| Crystal | Case | Theory | Remark | QCC C_Q for Zn-67 [MHz] | EFG asymmetry parameter η |
|---|---|---|---|---|---|
| a-InGaZnO4 (cooling rate 270 K/ps) | Zn atom (bonded to 4 O; to 5 O without the defect; 2.82 Å from the defect) at interstitial H (charge -1; as a hydroxyl; nearest metals Ga at 2.5 Å, Zn at 2.6 Å, Zn at 2.7 Å, In at 2.7 Å and Zn at 2.8 Å) | r2SCAN | such values missed their lab check; a learned potential made the glass; it may ionize in a larger cell; metals trap two of the electrons, and in HSE06 such forms are almost never as stable as charge +1; includes a lasting rearrangement of the glass | -24.0 | 0.67 |